InAlCl6, S substituting for Cl in a sheet, 1 in 24; HSE06; computed largest eigenvalue gap in the neighborhood of the Fermi level 2.410 eV; computed electronic gap between occupied and empty levels 2.410 eV; cell spin magnetic moment 1 Bohr magnetons; maximum site-projected spin moment 0.672 Bohr magnetons